1. AlH₃Cl* → AlH₂Cl* + H* on the Al-terminated RuAl(100) surface: harmonic transition-state theory on RPBE//rev-vdW-DF2 lg(k_fwd/s⁻¹) at 200 °C 4.5, lg(k_fwd/s⁻¹) at 300 °C 6.2, lg(k_fwd/s⁻¹) at 400 °C 7.3, log10 of the site-normalized backward rate constant in s⁻¹ at unit coverages, 300 °C 8.9
2. the reaction Rh(C2H5)(CO)2* → Rh(CO)2* + C2H5* on Al/Rh-terminated RhAl(110): harmonic transition-state theory on rev-vdW-DF2 (remark: this method missed its lab check on barriers) lg(k_fwd/s⁻¹) at 200 °C 6.6, lg(k_fwd/s⁻¹) at 300 °C 7.8, lg(k_fwd/s⁻¹) at 400 °C 8.6, log10 of the site-normalized backward rate constant in s⁻¹ at unit coverages, 300 °C 5.0
3. ring opening of adsorbed cyclo[C(CH₃)(O)CHCHCHCH] to CH₃C(O)CHCHCHCH* on Rh(111): harmonic transition-state theory on optB88-vdW//rev-vdW-DF2 (remark: the same calculation in rev-vdW-DF2 missed its lab check on barriers) lg(k_fwd/s⁻¹) at 200 °C 6.6, lg(k_fwd/s⁻¹) at 300 °C 7.8, lg(k_fwd/s⁻¹) at 400 °C 8.7, log10(k_rev/s⁻¹) at 300 °C 3.9
4. reaction SiH₃OH* → SiH₂OH* + H* on Ru/Si-terminated CsCl-type RuSi(110): harmonic transition-state theory on r²SCAN+rVV10//rev-vdW-DF2 (remark: the same calculation in rev-vdW-DF2 missed its lab check on barriers; it probably has a faster way to split) lg(k_fwd/s⁻¹) at 200 °C 9.2, lg(k_fwd/s⁻¹) at 300 °C 9.9, lg(k_fwd/s⁻¹) at 400 °C 10.5, log10 of the site-normalized backward rate constant in s⁻¹ at unit coverages, 300 °C 10.1, log10 of the reactive sticking coefficient at 300 °C 0.0
5. the reaction cyclo[CCHCHCHCH]* → CHCHCHCHC* on Ru(10-15): harmonic transition-state theory on RPBE//rev-vdW-DF2 lg(k_fwd/s⁻¹) at 200 °C 4.9, lg(k_fwd/s⁻¹) at 300 °C 6.3, lg(k_fwd/s⁻¹) at 400 °C 7.3, log10(k_rev/s⁻¹) at 300 °C 5.0
6. HCO(a) → CO(a) + H(a) on the Ir(211) facet: harmonic transition-state theory on RPBE//rev-vdW-DF2 (remark: the saddle is mainly another motion than the bond's breaking) lg(k_fwd/s⁻¹) at 200 °C 9.7, lg(k_fwd/s⁻¹) at 300 °C 10.5, lg(k_fwd/s⁻¹) at 400 °C 11.0, log10 of the site-normalized backward rate constant in s⁻¹ at unit coverages, 300 °C -2.2
7. the reaction CHCHCCHCH* → CHCHCCHC* + H* on Si-terminated C49-TiSi2(021) (axes a < c < b): harmonic transition-state theory on optB88-vdW//rev-vdW-DF2 (remark: the same calculation in rev-vdW-DF2 missed its lab check on barriers) lg(k_fwd/s⁻¹) at 200 °C 6.5, lg(k_fwd/s⁻¹) at 300 °C 7.7, lg(k_fwd/s⁻¹) at 400 °C 8.6, log10 of the site-normalized backward rate constant in s⁻¹ at unit coverages, 300 °C 9.1
8. reaction Ta(CH3NCH2)(N(CH3)2)* → Ta(N(CH3)2)* + CH3NCH2* on Al-terminated Al3Ta(110): harmonic transition-state theory on rev-vdW-DF2 (remark: this method missed its lab check on barriers; a much lower path may exist) lg(k_fwd/s⁻¹) at 200 °C -6.7, lg(k_fwd/s⁻¹) at 300 °C -3.2, lg(k_fwd/s⁻¹) at 400 °C -0.7, log10 of the site-normalized backward rate constant in s⁻¹ at unit coverages, 300 °C 7.8
9. elementary step Ti(HI)(NH)* → Ti(NH)* + HI* on TiN(100) with mixed N/Ti termination: harmonic transition-state theory on optB88-vdW//rev-vdW-DF2 (remark: the same calculation in rev-vdW-DF2 missed its lab check on barriers) lg(k_fwd/s⁻¹) at 200 °C 8.0, lg(k_fwd/s⁻¹) at 300 °C 9.0, lg(k_fwd/s⁻¹) at 400 °C 9.6, log10 of the site-normalized backward rate constant in s⁻¹ at unit coverages, 300 °C 12.9
10. CH₃NH(a) → CH₃N(a) + H(a) on the Mo(111) facet: harmonic transition-state theory on optB88-vdW//rev-vdW-DF2 (remark: the same calculation in rev-vdW-DF2 missed its lab check on barriers) lg(k_fwd/s⁻¹) at 200 °C 4.4, lg(k_fwd/s⁻¹) at 300 °C 6.0, lg(k_fwd/s⁻¹) at 400 °C 7.2, log10 of the site-normalized backward rate constant in s⁻¹ at unit coverages, 300 °C 2.3
11. dissociation of adsorbed H₂O into adsorbed OH and H on the Ni/Si-terminated NiSi(111) surface: harmonic transition-state theory on r²SCAN+rVV10//rev-vdW-DF2 (remark: the same calculation in rev-vdW-DF2 missed its lab check on barriers) lg(k_fwd/s⁻¹) at 200 °C 10.5, lg(k_fwd/s⁻¹) at 300 °C 10.8, lg(k_fwd/s⁻¹) at 400 °C 11.0, log10 of the site-normalized backward rate constant in s⁻¹ at unit coverages, 300 °C -3.3, log10 of the reactive sticking coefficient at 300 °C 0.0
12. cleavage of chlorine from surface-bound SiCl₃F, with SiCl₂F and Cl both staying adsorbed, on tetragonal WSi₂(112) terminated by silicon: harmonic transition-state theory on rev-vdW-DF2 (remark: this method missed its lab check on barriers; DFT didn't follow the whole path; the saddle is mainly another motion than the bond's breaking) lg(k_fwd/s⁻¹) at 200 °C 8.7, lg(k_fwd/s⁻¹) at 300 °C 9.3, lg(k_fwd/s⁻¹) at 400 °C 9.7, log10 of the site-normalized backward rate constant in s⁻¹ at unit coverages, 300 °C -2.9, log10 of the reactive sticking coefficient at 300 °C -3.7
13. reaction Ni(CH2CHCH2)(Cp)* → Ni(Cp)* + CH2CHCH2* on Al/Ni-terminated NiAl(110) precovered with 12.8 Al per nm², 0.94 nm² cell: harmonic transition-state theory on rev-vdW-DF2 (remark: this method missed its lab check on clean surfaces' barriers; DFT didn't follow the whole path; may be too fast, as any rise to the separated fragments isn't counted) lg(k_fwd/s⁻¹) at 200 °C 8.0, lg(k_fwd/s⁻¹) at 300 °C 8.9, lg(k_fwd/s⁻¹) at 400 °C 9.6, log10 of the reactive sticking coefficient at 300 °C -2.0
14. the reaction CHCHCHCHC* → CHCHCH* + CHC* on Si-terminated PtSi(011) (axes b < a < c): harmonic transition-state theory on rev-vdW-DF2 (remark: this method missed its lab check on barriers; the surface itself rearranges) lg(k_fwd/s⁻¹) at 200 °C -2.6, lg(k_fwd/s⁻¹) at 300 °C 0.3, lg(k_fwd/s⁻¹) at 400 °C 2.3
15. the reaction MoCl4* → MoCl3* + Cl* on Si-terminated tetragonal MoSi2(112): harmonic transition-state theory on RPBE//rev-vdW-DF2 (remark: the barrier may be too low, as DFT didn't follow the whole path; it probably has a faster way to split) lg(k_fwd/s⁻¹) at 200 °C 13.0, lg(k_fwd/s⁻¹) at 300 °C 13.1, lg(k_fwd/s⁻¹) at 400 °C 13.1, log10 of the site-normalized backward rate constant in s⁻¹ at unit coverages, 300 °C -6.9, log10 of the reactive sticking coefficient at 300 °C 0.0
16. the reaction SiH2N(C(CH3)(NCH(CH3)2))(CH(CH3)2)* → SiHN(C(CH3)(NCH(CH3)2))(CH(CH3)2)* + H* on Co/Si-terminated CoSi(100): harmonic transition-state theory on optB88-vdW//rev-vdW-DF2 (remark: the same calculation in rev-vdW-DF2 missed its lab check on barriers) lg(k_fwd/s⁻¹) at 200 °C 8.7, lg(k_fwd/s⁻¹) at 300 °C 9.4, lg(k_fwd/s⁻¹) at 400 °C 9.9, log10 of the site-normalized backward rate constant in s⁻¹ at unit coverages, 300 °C 12.0
17. CH₂CC* → CHCC* + H* on the Si-terminated NbSi₂(101̄2) surface: harmonic transition-state theory on optB88-vdW//rev-vdW-DF2 (remark: the same calculation in rev-vdW-DF2 missed its lab check on barriers) lg(k_fwd/s⁻¹) at 200 °C 5.0, lg(k_fwd/s⁻¹) at 300 °C 6.4, lg(k_fwd/s⁻¹) at 400 °C 7.4
18. BI₃(a) → BI₂(a) + I(a) on the Cu(111) facet: harmonic transition-state theory on optB88-vdW//rev-vdW-DF2 (remark: the same calculation in rev-vdW-DF2 missed its lab check on barriers) lg(k_fwd/s⁻¹) at 200 °C 12.4, lg(k_fwd/s⁻¹) at 300 °C 12.4, lg(k_fwd/s⁻¹) at 400 °C 12.4, log10 of the site-normalized backward rate constant in s⁻¹ at unit coverages, 300 °C 8.8, log10 of the reactive sticking coefficient at 300 °C 0.0
19. cleavage of hydrogen from surface-bound CH₃CH₂CH₂N(CH₃)CH₃, with CH₃CHCH₂N(CH₃)CH₃ and H both staying adsorbed, on θ-CuAl₂(001) terminated by aluminum: harmonic transition-state theory on RPBE//rev-vdW-DF2 lg(k_fwd/s⁻¹) at 200 °C -1.9, lg(k_fwd/s⁻¹) at 300 °C 0.5, lg(k_fwd/s⁻¹) at 400 °C 2.3, log10 of the site-normalized backward rate constant in s⁻¹ at unit coverages, 300 °C 1.1, log10 of the reactive sticking coefficient at 300 °C -17.4
20. the reaction AlH3Cl* + TiCl3* → TiHCl3* + AlH2Cl* on Al-terminated Al3Ti(110): harmonic transition-state theory on RPBE//rev-vdW-DF2 (remark: the saddle is only one stage's, and another may be higher; DFT didn't follow the whole path) lg(k_f/s⁻¹) at 200 °C, site-normalised, unit coverages 5.0, lg(k_f/s⁻¹) at 300 °C, site-normalised, unit coverages 6.3, lg(k_f/s⁻¹) at 400 °C, site-normalised, unit coverages 7.2, log10 of the site-normalized backward rate constant in s⁻¹ at unit coverages, 300 °C 2.7
21. Al(C₂H₅)₃* + Ti(CH₃)Cl₃* -> Al(C₂H₅)₃Cl* + Ti(CH₃)Cl₂* on γ-TiAl(110) with Al termination: harmonic transition-state theory on rev-vdW-DF2 (remark: this method missed its lab check on barriers; the saddle is only one stage's, and another may be higher; DFT didn't follow the whole path) lg(k_f/s⁻¹) at 200 °C, site-normalised, unit coverages 6.8, lg(k_f/s⁻¹) at 300 °C, site-normalised, unit coverages 8.1, lg(k_f/s⁻¹) at 400 °C, site-normalised, unit coverages 9.1, log10 of the site-normalized backward rate constant in s⁻¹ at unit coverages, 300 °C 10.8
22. the reaction Al(CH3CH(CH2)CH3)2(EtCp)* → Al(CH3CH(CH2)CH3)2* + (EtCp)* on Al/Ir-terminated IrAl(110): harmonic transition-state theory on r²SCAN+rVV10//rev-vdW-DF2 (remark: the same calculation in rev-vdW-DF2 missed its lab check on barriers; no saddle was found on the path) lg(k_fwd/s⁻¹) at 200 °C 6.1, lg(k_fwd/s⁻¹) at 300 °C 7.7, lg(k_fwd/s⁻¹) at 400 °C 8.8, log10 of the site-normalized backward rate constant in s⁻¹ at unit coverages, 300 °C 6.0, log10 of the reactive sticking coefficient at 300 °C 0.0
23. the reaction SiI2OCH(CH2N(CH3)2)(CH3)* → dmap* + SiI2* on Ni-terminated δ-Ni2Si(100) (axes b < a < c), dmap: 1-dimethylamino-2-propoxide: harmonic transition-state theory on RPBE//rev-vdW-DF2 (remark: a lower path, on which other bonds change too, may exist) lg(k_fwd/s⁻¹) at 200 °C -1.0, lg(k_fwd/s⁻¹) at 300 °C 1.3, lg(k_fwd/s⁻¹) at 400 °C 3.0
24. Ta(NH)I₄* decomposition to TaI₄* and NH* over the N-terminated (101̄1) facet of epsilon-TaN: harmonic transition-state theory on optB88-vdW//rev-vdW-DF2 (remark: the same calculation in rev-vdW-DF2 missed its lab check on barriers) lg(k_fwd/s⁻¹) at 200 °C 0.3, lg(k_fwd/s⁻¹) at 300 °C 2.4, lg(k_fwd/s⁻¹) at 400 °C 3.9, log10 of the site-normalized backward rate constant in s⁻¹ at unit coverages, 300 °C 0.6
25. dissociation of cyclic CH(SiCl₂)CHCHCHCH* into (Cp)* + SiCl₂* on Si-terminated CoSi₂(111): harmonic transition-state theory on optB88-vdW//rev-vdW-DF2 (remark: the same calculation in rev-vdW-DF2 missed its lab check on barriers) lg(k_fwd/s⁻¹) at 200 °C 8.5, lg(k_fwd/s⁻¹) at 300 °C 9.4, lg(k_fwd/s⁻¹) at 400 °C 10.1, log10 of the site-normalized backward rate constant in s⁻¹ at unit coverages, 300 °C 8.8
26. CH₃CHC(O)CHCHCHCH(a) → CH₂CHC(O)CHCHCHCH(a) + H(a) on the Ni(111) facet: harmonic transition-state theory on optB88-vdW//rev-vdW-DF2 (remark: the same calculation in rev-vdW-DF2 missed its lab check on barriers; close to its periodic image, so may depend on the cell's size) lg(k_fwd/s⁻¹) at 200 °C 7.3, lg(k_fwd/s⁻¹) at 300 °C 8.3, lg(k_fwd/s⁻¹) at 400 °C 8.9, log10 of the site-normalized backward rate constant in s⁻¹ at unit coverages, 300 °C 6.1